Simulation summary

An O atom (neighbours Ga at 1.89 Å (which has 4 O), Ga at 2.04 Å (5 O), Zn at 2.08 Å (4 O), Zn at 2.16 Å (4 O); 3.71 Å from the defect) at an O vacancy (charge +2; the missing O was bonded to 1 Ga and 2 Zn; nearest metals Zn at 2.3 Å, Zn at 3.0 Å, Ga at 3.4 Å, Zn at 3.5 Å and Ga at 3.6 Å) in non-crystalline InGaZnO4 was studied in HSE06 ΔSCF on r2SCAN geometries (remark: not checked against measurements; a learned potential made the glass; includes a lasting rearrangement of the glass; without the cell's charged background, about 0.2 eV higher per unit of positive charge), where its oxygen 1s core-level binding energy minus its mean value in the film without defects equals 0.72 eV.